DFT results

r2SCAN meta-GGA predicts that ScBiCa₂O₆ [P2₁/c] (at 300 K) has a force from third-order IFCs as % of that from second-order IFCs at classical thermal displacements of 16, a four-phonon scattering as a percentage of all scattering of heat-carrying phonons of 13 and a wave-like tunneling share of κ_L in percent of 13.
r2SCAN+U gives SnSc₂MnO₆ [R3] (at 600 K) a force from third-order IFCs as % of that from second-order IFCs at classical thermal displacements of 22, a four-phonon scattering as a percentage of all scattering of heat-carrying phonons of 10 and a wave-like tunneling share of κ_L in percent of 13.
r2SCAN+rVV10 gives PtSe₂O₅ [C2/c] (at 600 K) a force from third-order IFCs as % of that from second-order IFCs at classical thermal displacements of 21, a four-phonon scattering as a percentage of all scattering of heat-carrying phonons of 19 and a wave-like tunneling share of κ_L in percent of 14.
r2SCAN meta-GGA predicts that CaSrBaSeO₆ [F4̄3m] (at 300 K) has a force from third-order IFCs as % of that from second-order IFCs at classical thermal displacements of 11, a four-phonon scattering as a percentage of all scattering of heat-carrying phonons of 37 and a wave-like tunneling share of κ_L in percent of 18.